1. clean surface of HfO2 in the amorphous phase, surface Hf atom (bonded to 5 O, and to Cl of the adsorbate; 1.7 Å below the adsorbate-free surface's top heavy atom) beside reacted SiMe3Cl (split into C3H9Si (on O) and Cl (on Hf)), coverage 0.84 per nm²: r²SCAN ΔSCF on r²SCAN+rVV10 geometries (remark: its lab check passed, but had no case like this; one small patch, and a learned potential made the glass; other products may be lower; less sure for a transition metal in a compound) core-level Hf 4f7/2 binding-energy shift (relative to the substrate's own line) 0.25 eV, initial-state part of the Hf 4f7/2 shift (relative to the substrate's own line) 0.24 eV, final-state (screening) part of the Hf 4f7/2 shift (relative to the substrate's own line) 0.01 eV